First-principles data

Ag in place of one Pd atom 1.9 Å below the Pd(100) surface
functional: BEEF-vdW on rescaled rev-vdW-DF2 geometries
remark: the same calculation in rev-vdW-DF2 missed its lab check on pure metals
ΔE_sub (Ag from Ag(s), Pd to Pd(s)): -0.10 eV
segregation energy ΔE_seg referenced to a like site 3.9 Å beneath the surface (negative values favour this site): -0.03 eV

an isolated pair of neutral Ar and Y atoms, lowest electronic state found, head-on collision, by centre-of-mass energy
functional: scalar-relativistic ωB97M-V
remark: not checked against measurements
closest-approach distance at 1 eV: 2.396 Å
closest-approach distance at 3 eV: 2.078 Å
closest-approach distance at 10 eV: 1.737 Å
closest-approach distance at 30 eV: 1.422 Å
closest-approach distance at 100 eV: 1.084 Å
closest-approach distance at 300 eV: 0.810 Å

interstitial H in non-crystalline In-Zn oxide of metal ratio In:Zn = 1:5, 150-atom supercell, sample 4
functional: HSE06 (relaxed in HSE06)
remark: a learned potential made the glass; the activation energy is too high, to judge by measurements
Em (long-range, from the deepest site), q = +1: 1.12 eV

V_O near the Al2O3/Al0.25Ga0.75N(0001) interface, 3.2 Å into amorphous Al2O3 from interface 2 (N face, (000-1), of Al0.25Ga0.75N), site bonded to 3 Al
functional: DFT-HSE06
remark: one site in one model; includes a wider rearrangement of the stack; not converged with the cell's size; a lower structure may be missing; this method missed its lab check; includes rebonding
vertical CTL from q = +1 to q = +2 with respect to the Al0.25Ga0.75N VBM: 1.21 eV
E_relax after vertical transition (+1 → +2): 1.61 eV
1D configuration coordinate offset ΔQ, charge states +2/+1: 13.2 amu^½ Å

CHOH on W(110)
functional: rev-vdW-DF2
remark: some starts fell apart, so it may be short-lived
net Bader charge of the adsorbate: -0.83 e
work function change upon adsorption at one adsorbate per 1.14 nm²: -0.25 eV
highest harmonic vibrational frequency of the adsorbate: 3508 cm^-1

anatase TiO2 with 2 Al for Ti and 1 O vacancy in 24 formula units, lowest arrangement found, stress-free, space group P2/m
functional: DFT (LDA)
remark: not checked against measurements
calculated electronic band gap: 2.24 eV

anatase-type TiO2 with Te occupying 4 of the Ti sites in 8 formula units, one SQS supercell relaxed to zero stress, P1 symmetry, parent anatase axes, a ≤ b, clamped single-domain response at 0 K
functional: DFT (LDA)
remark: the same calculation in r2SCAN+rVV10 missed its lab check; the anatase cell is partly reconstructed; functionals give different forms of the anatase cell; the cell is polar, so this may be a frozen ferroelectric's response
large-signal permittivity along c over ±1 MV/cm: 37.0
field-induced polarization at 1 MV/cm along c (stiffer field polarity): 3.10 μC/cm2
electrostatic energy density stored under a c-axis field of 1 MV/cm in the stiffer sense: 1.55 J/cm³
ΔPc at 1 MV/cm (E ∥ c, softer sense): 3.26 μC/cm2
energy storage density at 1 MV/cm in the softer direction along the c axis: 1.65 J/cm³

Ta(NH2)F5(a) + H(a) → Ta(NH2)F4(a) + HF(a) on an ε-TaN(10-11) slab terminated by N atoms
functional: rev-vdW-DF2
remark: this method missed its lab check; a bond is so stretched that an adsorbate may be little more than its pieces; freeing the products takes more than this barrier; the barrier may be far too high, as the path may not begin at the reactant's lowest pose; the path may not begin at the reactant's pose; only an estimate, as no saddle converged; a reactant or product has no intact minimum
E_act vs. separately adsorbed reactants: 1.52 eV

gas-phase reaction SiMe3(NEtMe) → SiHMe3 + MeN=CHMe
functional: transition-state theory on ωB97M(2)//PBE0-D3(BJ)
remark: not checked against measurements
log10 of the high-pressure-limit rate constant in s⁻¹ at 200 °C: -23.2
log10 of the high-pressure-limit rate constant in s⁻¹ at 300 °C: -16.8
log10 of the high-pressure-limit rate constant in s⁻¹ at 400 °C: -12.3

bilayer of α-In2Se3 (fourfold side down) sliding from AbBcA BcCaB to AbBcA CaAbC stacking, site letters run upward through the stack, cations lowercase and anions uppercase
functional: optB86b-vdW
remark: not checked against measurements; a layer's own planes slip at some shifts, so it may keep its form only by symmetry
lattice const. (fixed to the 1L value): 4.047 Å

reactant adduct in the vapor-phase ligand-exchange step RuF5 + BH3 → RuHF4 + BH2F, spin-3/2 state
functional: ωB97M-V//ωB97X-D3(BJ)
remark: not checked against measurements
H − H(separated reactants) at 298 K: -83.9 kJ mol⁻¹

beta-Si3N4 (P63/m), Si on N's site, charge -1, on the N site with 3 Si at 1.73 to 1.74 Å, atom: Si with 3 Si at 2.12 to 2.17 Å, part of the defect
functional: PBEsol ΔSCF on r2SCAN geometries
remark: such values missed their lab check; the frozen core may make Si's shifts 10 to 20% too large
Si 2p binding energy shift with respect to the pristine bulk: -4.84 eV

substrate-free HfO2 film with a thickness of 6 cation layers, cut parallel to the (001) plane of the polar Pca21 crystal, polar c axis, 26 Å² surface cell with 3 H2O adsorbed per face and 1 H⁺ moved from the P+ face to the P− face
functional: r2SCAN+rVV10
remark: not checked against measurements
⟨dM–O⟩ for μ_2-O at the positive polar surface: 2.01 Å
mean net Bader charge of O coordinated to 2 metal atoms at the positive polar face: -1.29 e
⟨d(M–OH)⟩ for μ_2-OH on the P+ face: 2.17 Å
mean atoms-in-molecules (AIM) charge of OH shared by 2 cations on the positively poled face: -0.68 e
mean Bader charge of H2O bound to no cations (at the polarization's positive face): -0.01 e

low quartz (silicon dioxide), Sc dopant on a Si site (ScSi), charge +1, spin 1, about C1 symmetry, nucleus: O with 2 Si at 1.61 Å, 2.57 Å from the atom with the most spin
functional: r2SCAN on HSE06 geometries
remark: a lower, rearranged state exists
oxygen-17 quadrupole coupling constant (QCC): -5.06 MHz
net spin within the atom's Voronoi cell: 0.035 electrons

the reaction CHCCCHO* → CCCHO* + CH* on Mo(110)
functional: rev-vdW-DF2
d(C–C) at the saddle point for the bond being cleaved: 1.97 Å
absolute value of the transition-state imaginary frequency, frozen slab: 367 cm^-1
net charge on the adsorbate at the saddle point (Bader partitioning): -2.40 e
zero-point energy correction to the forward activation energy: -0.05 eV

third transition state in the aqueous cleavage of the Si-O bond of Si(OSiH3)2Cl-OSiH3 (a cluster model of SiO2) by water (helped by H3PO4), 3 further explicit waters, etchant at 1 mol/L, associative path; at this point: 2 H transfers
functional: ωB97M-V/SMD//B3LYP-D4
Wiberg bond order between the central Si and the leaving O: 0.45
net atomic charge of the silicon centre from intrinsic atomic orbitals: 1.76 e
IAO partial charge of the leaving oxygen atom: -0.92 e

model native oxide of Cu: Cu2O(100), bridging OH coverage 5.6 per nm², reaction O-H* + Ru(tmm)(CO)3 → O-Ru(CO)3(tmm·H)* (Ru(tmm)(CO)3 = tricarbonyl(trimethylenemethane)ruthenium) at a full inhibitor layer of (dimethylamino)trimethylsilane (bound by SiMe3(NMe2) + H* → SiC3H9* + C2H7N; 2.8 per nm²), A = 1.43 nm² per cell
functional: rev-vdW-DF2//r2SCAN+rVV10
remark: not checked against measurements; from a constrained structure, not a true saddle
transition-state energy relative to the separated reactants: 3.77 eV
ETS − EIS, with the adsorbed state as initial state (IS): 4.05 eV
transition-state destabilization by the inhibitor (positive if raised), inhibited minus uninhibited surface at their respective best sites: 3.38 eV

interstitial H in amorphous In-Sn-Zn oxide (In:Sn:Zn = 3:1:2), 145-atom sample no. 1
functional: DD-PBE0
remark: a learned potential made the glass; the activation energy is too high, to judge by measurements
Em (long-range, from the deepest site), q = +1: 1.26 eV

CCHC(O)CHCC on Rh(211)
functional: optB88-vdW//rev-vdW-DF2
remark: the same calculation in rev-vdW-DF2 missed its lab check
formation energy E_f with respect to gaseous CH4, H2O and H2: 6.90 eV

gaseous WO2(OMe)2, name: dimethoxodioxotungsten
functional: ωB97M-V//ωB97X-D3(BJ)
proportion of O 2p character in the vertically ionised molecular orbital: 98 %
root-mean-square (RMS) radius of the orbital from which the electron is removed in vertical ionization: 1.6 Å

polar o-Hf0.5Zr0.5O2 with 3.12% of the cations replaced by Sr and 1.56% of the O sites left vacant as compensation, (001) film, biaxial strain ε = -2%, one quasi-random cation arrangement in a Zr16Hf15SrO63 cell
functional: r2SCAN+rVV10
effective coordination number (ECN) of Sr: 6.2
mean bond length at Sr sites: 2.426 Å
effective coordination number (ECN) of Hf: 6.7
mean bond length at Hf sites: 2.114 Å
effective coordination number (ECN) of Zr: 6.7
mean bond length at Zr sites: 2.128 Å

the reaction CH3CH(CH3)NCHCHN* → CH3CH(CH3)NCHCH* + N* on Ni/Si-terminated NiSi(111)
functional: RPBE//rev-vdW-DF2
remark: not checked against measurements
ΔrE for separately adsorbed species: -0.64 eV

a-InGaZnO (In:Ga:Zn = 2:3:1), Ga atom (neighbours O at 1.89, 1.90, 1.90 and 2.00 Å; H at 1.69 Å; nearest metal Ga at 2.87 Å; 1.69 Å from the defect) at an O vacancy holding one H (charge -1; as H on metal; the missing O was bonded to 1 In and 2 Ga; nearest metals Ga at 2.0 Å, In at 2.1 Å, Ga at 2.2 Å, Ga at 2.6 Å and Ga at 3.4 Å)
functional: DFT-r2SCAN
remark: not checked against measurements; a learned potential made the glass; it may ionize in a larger cell; metals trap two of the electrons, and in HSE06 such forms are almost never as stable as charge +1; without the cell's charged background, about 0.2 eV higher per unit of positive charge; with the core hole its sign may differ
initial-state Ga 1s binding energy relative to the average for gallium in the defect-free film: 0.01 eV
change in the atom's initial-state Ga 1s binding energy on introducing the defect: 0.48 eV

breaking of the In-N bond in [In(OH)3-NH2]⁻ (a model cluster for InN under alkaline conditions) by H3PO4 in aqueous solution, 3 extra explicit H2O, [etchant] = 1 M, incoming ligand coordinates to the metal first
functional: ωB97M-V/SMD//B3LYP-D4
remark: this method missed its lab check; includes the metal's uptake of water; the metal may hold too few waters
free energy of the pre-reaction complex with respect to the isolated reactants at 25 °C: -119.2 kJ mol⁻¹
ΔG_TS1 relative to the sum of the isolated reactants (In–O bond making, T = 25 °C): -105.1 kJ mol⁻¹
Gibbs free energy change from the separated reactants to the bond-intact intermediate bearing a new non-water ligand on the metal center at 25 °C: -140.3 kJ mol⁻¹
relative free energy of TS2 at 25 °C (In-N cleavage, separated reactants taken as zero): -90.6 kJ mol⁻¹
ΔG of the product complex vs. separated reactants (25 °C): -109.3 kJ mol⁻¹